4H-SiC in P63mc, interstitial Si, 4H polytype, charge +3, spin 1/2, about C3v symmetry, nucleus: C with 5 Si at 1.83 to 2.06 Å, 1.83 Å from the atom with the most spin, mean of 3 alike; HSE06 hybrid DFT (remark: this charge is never the stable one); principal ¹³C hyperfine value (smallest in size): 11.9 MHz; principal ¹³C hyperfine value (middle in size): 12.1 MHz; principal ¹³C hyperfine value (largest in size): 24.3 MHz; core-polarization part of the isotropic ¹³C hyperfine coupling: -3.63 MHz